First-principles data

r2SCAN on HSE06 geometries run on α-quartz SiO2, Mg-Ga pair (Mg_Si–Ga_Si), charge 0, spin 1/2, about C1 symmetry, nucleus: O with 1 O at 1.33 Å and 1 Mg at 2.13 Å, part of the defect and with the most spin finished: nuclear quadrupole coupling constant of ¹⁷O = 17.8 MHz, atomic spin population (Voronoi partitioning) = 0.644 electrons
PBEsol on r2SCAN geometries run on hexagonal WC (P-6m2), Ca impurity, chemical-potential range limited by precipitation of the pure elements or by vacancies forming spontaneously, without other compounds as competing phases (remark: the same calculation in r2SCAN missed its lab check; may not be converged with the cell's size; this route is in doubt) finished: equilibrium E_a for W-vacancy-assisted diffusion from the ground-state site, W-rich = 9.76 eV, equilibrium activation energy for diffusion by the W vacancy mechanism, relative to its most stable site (C-rich limit) = 9.27 eV
r2SCAN ΔSCF run on amorphous In2O3, In atom (with a share of the trapped electrons; neighbours O at 2.08, 2.09, 2.15 and 2.47 Å; nearest metal In at 2.82 Å; 4.18 Å from the defect) at interstitial H (charge -1; as a hydroxyl; nearest metals In at 2.5 Å, In at 2.6 Å, In at 2.8 Å, In at 2.9 Å and In at 3.3 Å) (remark: not checked against measurements; a learned potential made the glass; it may ionize in a larger cell; metals trap two of the electrons, and in HSE06 such forms are almost never as stable as charge +1; without the cell's charged background, about 0.2 eV higher per unit of positive charge) finished: indium 3d core-level binding energy minus its mean value in the film without defects = -0.28 eV
HSE06 run on monoclinic HfO2, B on the Hf site, q = +3, off-site relaxation to a geometry resembling B_i + neighboring vacancy finished: on-site IFC of B (softest axis) = 12.0 eV/Å², intermediate principal on-site spring constant k_mid of boron = 36.1 eV/Å², on-site force constant of B along the stiffest direction = 48.8 eV/Å²
LAK on r2SCAN geometries run on amorphous gallium-zinc oxide (1:1 Ga:Zn), O atom (bonded to 1 Ga and 2 Zn; 3.12 Å from the defect) at an O vacancy (charge 0; the missing O was bonded to 3 Ga; nearest metals Ga at 1.5 Å, Ga at 1.9 Å, Ga at 2.1 Å, Zn at 3.2 Å and Zn at 3.6 Å) (remark: such values missed their lab check; a learned potential made the glass; includes a lasting rearrangement of the glass) finished: ¹⁷O C_Q = 4.27 MHz
r²SCAN run on near-interface C dangling bond (three C–Si back bonds) in polar-face 4H-SiC/SiO2 after O addition, distance from interface 2 0.9 Å, within 4H-SiC, (000-1) C-face in contact with SiO2 (remark: one site in one model; a lower structure may be missing; the same calculation in HSE06 missed its lab check) finished: Fermi level above the 4H-SiC VBM at which charge states +1 and 0 have equal formation energy = 0.24 eV
r²SCAN run on O vacancy near the Al2O3/In-terminated InAs(001) interface, 1.1 Å into the amorphous Al2O3 from interface 2, the lower cation-terminated (001) face of InAs against Al2O3, at a site bonded to 2 Al + 1 In, Fermi level at the VBM of InAs, against O2 molecules (remark: one site in one model; not converged with the cell's size; not checked against measurements) finished: E_form(q = +1) = 4.53 eV
detailed balance with unit sticking on optB88-vdW//rev-vdW-DF2 run on CH3CHCH2 on θ-CuAl2(101), Al/Cu termination (remark: the same calculation in rev-vdW-DF2 missed its lab check on binding energies) finished: log10 k_des(200 °C) in s⁻¹ = 12.6, log10 k_des(300 °C) in s⁻¹ = 13.4, log10 k_des(400 °C) in s⁻¹ = 13.9
DD-r2SCAN run on 2H-WS2 (P6_3/mmc), Cl on the S site, total magnetic moment 0 μB for q = +1 and 1 μB for q = 0 finished: generalized coordinate change ΔQ, charge states +1/0 = 2.37 amu^½ Å, largest atom displacement on changing charge state, +1/0 = 0.22 Å
GGA-PBEsol run on bare Ir(111) surface, band of the antisymmetric C-H stretch of CH3 bonded to Al and Ir (the lower in wavenumber of 2 such; one mode per cell) at the reacting site before the step Cl* + AlMe2* → AlMe2Cl (earlier: AlMe2Cl monomer dissociates at its bond to Cl), computational cell 1.0 nm² in area (remark: such values missed their lab check in r2SCAN+rVV10) finished: harmonic frequency = 2954 cm-1
DD-RSH-CAM run on cubic ordered Mg0.125Zn0.875Se (F-43m), interstitial Na, chemically ordered alloy (remark: a lower state may be missing; this method missed its lab check) finished: most positive thermodynamically stable charge state = 1 e, lowest charge state that is stable = 0.00 e
PBEsol on r2SCAN geometries run on hexagonal Ti3SiC2 (P6_3/mmc), interstitial Au (remark: not checked against measurements) finished: E_sol(Au) vs. bulk Au = 1.40 eV
RPBE on r2SCAN geometries run on β-Si3N4(0001) with surface densities of 6.0 nm⁻² NH2 and 6.0 nm⁻² NH, further modified by 1.3 nm⁻² of added HF, recoil ejection of H from the surface, kick along the outward normal to the H atom and not to its ligands, which has 1 H-F bond to the surface or its ligands and lies 1.54 Å below the highest atom, 1.50 nm² cell at 0 K (remark: not checked against measurements) finished: unrelaxed binding energy of H (cost of removal as a neutral atom, all atoms fixed) = 4.99 eV
harmonic transition-state theory on optB88-vdW//rev-vdW-DF2 run on the reaction Al(C2H5)3* → Al(C2H5)2* + C2H5* on Al/Sc-terminated Al3Sc(111) precovered with 6.9 Br per nm², 1.16 nm² cell (remark: the same calculation in rev-vdW-DF2 missed its lab check on clean surfaces' barriers; may be too fast, as any rise to the separated fragments isn't counted) finished: log10 of the rate constant of the forward reaction in s⁻¹ at 200 °C = 1.0, log10 of the rate constant of the forward reaction in s⁻¹ at 300 °C = 3.0, log10 of the rate constant of the forward reaction in s⁻¹ at 400 °C = 4.4, log10 of the reactive uptake coefficient at 300 °C, excluding site blocking by the layer = -8.1
rev-vdW-DF2 run on bare AlN(10-10), ordered monolayer of the amine C6H7N (R-NH2 → RNH2*, R = phenyl), 4.32 molecules per nm², 2 per cell (remark: this kind of calculation missed its lab check; such changes were mostly too negative; protons moved, so the layer isn't quite the equation's product) finished: work function shift ΔΦ on coating (vacuum-level step, excluding band bending) = -0.47 eV
r2SCAN + T-matrix run on cubic MgO (Fm-3m), B on the Mg site, neutral, off-center B, 1 unpaired electron (remark: not checked against measurements; leaves out scattering by the defect's spin or reorientation) finished: lowest phonon resonance frequency (sharp or broad resonance) in the scattering phase shifts = 6.8 THz
harmonic transition-state theory on rev-vdW-DF2 run on reaction Ru(CH2CHCHCH2)(PhEt)* → Ru(CH2CHCCH2)(PhEt)* + H* on Ru(10-15) precovered with 5.9 CO per nm², 1.69 nm² cell, PhEt: ethylbenzene (remark: this method missed its lab check on clean surfaces' barriers; any barrier to entering the layer is left out; may be too fast, as any rise to the separated fragments isn't counted) finished: log10 of the reactive uptake coefficient at 300 °C, excluding site blocking by the layer = 0.0
G0W0 from r2SCAN + r2SCAN relaxation energies run on orthorhombic Si2CN4 (Aea2), Ti on the C site (remark: less sure for a partly filled d or f shell; a charge may not be stable; the carriers may be the host's own; the host's gap may be too narrow; not converged with the cell's size; not checked against measurements) finished: ε(2+/+) − E_v = 0.45 eV
r2SCAN on r2SCAN+rVV10 geometries run on NH2/H-terminated Si(100)-(2×1) (one of each per dimer, all NH2 on the same side of the dimer row), Cl atom (bonded to Si; one of 6 alike) of intact adsorbed Si2Cl6, θ = 0.85 nm⁻² finished: Cl Bader charge (ground state) = -0.74 e, atoms-in-molecules (AIM) charge on Cl with the core vacancy present and its charge counted = -0.01 e, increase in the adsorbate's Bader electron population with the core hole (an overestimate of the charge transfer) = 0.13, max–min spread in initial-state Cl 2p3/2 chemical shifts among like atoms = 0.35 eV
GGA-PBEsol run on cubic CoSi2 (Fm-3m), cubic fluorite phase, [211] tensile loading, zero lateral and shear stresses finished: true stress at 1% elongation = 2.05 GPa, true stress at 2.5% elongation = 4.98 GPa, true stress at 5% elongation = 9.29 GPa, true stress at 7.5% elongation = 12.6 GPa
HSE06 (relaxed in HSE06) run on hydrogen interstitial defect in a-In-Si-O, In/Si = 5/1, 155-atom cell, configuration 6, Fermi energy at the conduction band edge, ½H2 reference (remark: a learned potential made the glass; not checked against measurements; includes a lasting rearrangement of the glass) finished: ΔE_f of OH adjacent to two trapped electrons at its lowest-energy site (q = -1) = -0.49 eV
r²SCAN run on Si dangling bond (backed by three O) with added SH near the interface of SiO2 on Si(110), at a depth of 4.3 Å in amorphous SiO2 from interface 2 (remark: one site in one model; shallow levels aren't counted; a lower structure may be missing) finished: thermodynamically stable charge state across the entire band gap of Si = 0.00 e
DD-PBE0 on HSE06 geometries run on zinc-blende GaAs (F-43m), O-As pair (O_As–As_Ga), S = 1/2 center, net charge 0, symmetry ~C3v (remark: this charge is never the stable one; the cell is far too small for this state) finished: net unpaired spin on all arsenic atoms combined = 0.46 electrons, net unpaired spin on all gallium atoms combined = 0.51 electrons, net unpaired spin on all oxygen atoms combined = 0.04 electrons
HSE06 run on zircon-type ZrSiO4, vacancy-Al pair (Vac_O–Al_Si), charge 0, spin 1/2, about Cs symmetry, nucleus: O with 1 Al at 1.72 Å and 2 Zr at 2.05 to 2.22 Å, 1.72 Å from the atom with the most spin, mean of 2 alike finished: p-orbital spin population in the atom's PAW sphere = 0.016 electrons
HSE06 ΔSCF on r2SCAN geometries run on amorphous InGaZnO4 (cooled at 3 K/ps), O atom (of those within 4 Å) whose 1s level changes most at an O vacancy holding one H (charge -1; with two electrons trapped on metals) (remark: not checked against measurements; a learned potential made the glass; some sites may ionize in a larger cell; some sites include a lasting rearrangement of the glass; most sites are probably less stable than at charge +1) finished: dispersion (1 s.d.) of oxygen 1s core-level shifts among 29 sites = 0.38 eV
LAK on r2SCAN geometries run on amorphous InGaZnO_x (In/Ga/Zn molar ratio 1/3/6), no defects introduced (remark: such values missed their lab check; a learned potential made the glass) finished: maximum mean magnitude of the ⁶⁷Zn nuclear quadrupole coupling constant C_Q over 8 quenched samples = 25.0 MHz, 1σ scatter of the mean quadrupole coupling constant magnitude C_Q of ⁶⁷Zn over 8 quenched samples = 1.4 MHz, average magnitude of the ⁷¹Ga quadrupole coupling constant C_Q, mean of 8 quenched samples = 16.2 MHz, mean size of the quadrupole coupling C_Q of ⁷¹Ga, lowest of 8 quenched samples = 14.1 MHz, gallium-71 mean absolute C_Q (max of 8 quenched samples) = 19.0 MHz, sample-to-sample 1σ of the mean ⁷¹Ga quadrupolar coupling strength C_Q, 8 quenched samples = 2.0 MHz
r²SCAN run on Hf-on-Si substitution near the interface between an orthorhombic Hf0.5Zr0.5O2(100) overlayer and amorphous SiO2, 1.2 Å from interface 2 in a-SiO2, coordinated by 4 O (remark: one site in one model; its rebonding leaves an atom further out short of a bond; involves a charge at which the stack's own anions bond to each other; the same calculation in HSE06 missed its lab check) finished: Hubbard U of the defect level, U_eff, with q = +1 as the middle charge state = -0.23 eV
HSE06 run on HfSiO4 (I41/amd), Y on Hf's site next to interstitial H, charge +1, spin 1/2, about C1 symmetry, nucleus: O with 1 Si at 1.60 Å and 2 Hf at 2.12 to 2.26 Å, 2.63 Å from the atom with the most spin finished: smallest-magnitude principal value of the ¹⁷O hyperfine tensor = 4.91 MHz, principal component of A(¹⁷O) with the second-largest magnitude = 4.98 MHz, ¹⁷O HFC principal value A_ii (greatest in magnitude) = -14.4 MHz, core contribution to the ¹⁷O Fermi contact term = 5.23 MHz
harmonic transition-state theory on RPBE//rev-vdW-DF2 run on dissociation of adsorbed SiH2Br2 into adsorbed SiH2Br and adsorbed Br on the Si-terminated (021) surface of ZrSi2 (c < a < b setting) (remark: the saddle is mainly another motion than the bond's breaking; the reactant is unbound in this method, so this means little) finished: log10 of the rate constant of the forward reaction in s⁻¹ at 200 °C = 9.1, log10 of the rate constant of the forward reaction in s⁻¹ at 300 °C = 9.7, log10 of the rate constant of the forward reaction in s⁻¹ at 400 °C = 10.1
RPBE run on diffusion of the pair of substitutional Cl and a vacancy on Al sites along the coincidence interface of Al-terminated θ-CuAl2(001) with O-terminated α-quartz SiO2(0001), 3:5 lattice match, 15° rotation, strains of 3.5% and -0.4% in SiO2 (remark: the same calculation in r2SCAN missed its lab check; an idealized interface) finished: migration activation energy E_a,m parallel to [010] = 2.72 eV, migration activation energy E_a,m parallel to [-100] = 2.72 eV, excess migration barrier over bulk for the easiest direction = 1.61 eV, migration barrier in the easiest direction minus the bulk's, plus the segregation energy = -1.80 eV
r²SCAN run on amorphous In-Ga oxide (In:Ga = 2:1), O atom (bonded to 3 In and 1 Ga; 2.43 Å from the defect) at an O vacancy holding one H (charge -1; as H on metal; the missing O was bonded to 2 In and 1 Ga; nearest metals Ga at 1.9 Å, In at 2.2 Å, In at 2.3 Å, In at 3.0 Å and In at 3.6 Å) (remark: such values missed their lab check; a learned potential made the glass; it may ionize in a larger cell; metals trap two of the electrons, and in HSE06 such forms are almost never as stable as charge +1; includes a lasting rearrangement of the glass) finished: ¹⁷O C_Q = -1.82 MHz, electric field gradient asymmetry parameter = 0.68
r2SCAN+rVV10//rev-vdW-DF2 run on reaction Zr(CH3)Cp2* → Zr(CH3)(Cp)* + (Cp)* on Al-terminated D023-ZrAl3(110) (remark: this method puts whole depositions too far uphill) finished: ΔE_r (each adsorbed species calculated separately) = -0.44 eV